DFT results

- NbSeS (P-3m1), P-3m1 order with 12% unlike pairs: r2SCAN+D3(BJ) computed E_g 0.0 eV
- Ag3 As1 S4 (Pmn2_1), +2% biaxial strain in the (100) plane: M06-2X computed smallest valence-to-conduction band gap at the same k-point 4.389 eV
- SrCaRuH6 (F-43m): MGGAC electron effective mass 0.75 m0
- CFN (P4/nmm): DFT (LDA) computed E_g 6.0 eV
- B2 NiAl (Pm-3m): RPA@r2SCAN formation enthalpy -0.6 eV atom⁻¹ [experiment: formation enthalpy -118.5 kJ/mol (β)]
- Mn5B2 (C2/c): DFT (LDA) (remark: doubtful) magnetization M 0.3 μB per atom
- Hg3 Mg2 S2 Te3 (Imm2), at 6 GPa: WC computed E_g 0.0 eV
- C6H16B2Cl4N2 (P-1), +4.5% biaxial strain in the (001) plane, other dimensions held: rVV10 computed smallest valence-to-conduction band gap at the same k-point 5.651 eV